Within PBE, trigonal PbSiCSn (P3m1) is found to have a density of 6.691 g/cm³, a mean distance to the nearest neighbour of 2.260 Å, a lattice constant a of 3.494 Å, a lattice constant c of 8.593 Å and a mean distance from the Pb site to its 3 nearest neighbours of 3.292 Å.
In experiments on NaF (Fm-3m), the density is 2.79 g/cm³ (cubic, single crystal, 298 K) and a = 4.632 Å (NaCl type, 298 K). rocksalt NaF was studied in PBE, where its density equals 2.699 g/cm³, its mean distance to the nearest neighbour equals 2.346 Å, its lattice constant a equals 4.693 Å and its mean distance from the Na site to its 6 nearest neighbours equals 2.346 Å.